monoclinic MgCdZnS3 [No. 8], gallium-for-cadmium substitution (Ga_{Cd}), 16.7% Ga by HSE06 hybrid DFT (remark: doubtful) → net spin magnetisation per cell 0.500 μB, highest spin magnetic moment among all atomic sites 0.156 μB
monoclinic cesium tetraiodoferrate(III) [No. 14], tellurium-for-iodine substitution (Te_{I}) (site 4 of 4), 1 in 16 by DFT (PBEsol) (remark: not the ground state) → net spin magnetisation per cell 19 μB, highest spin magnetic moment among all atomic sites 3.547 μB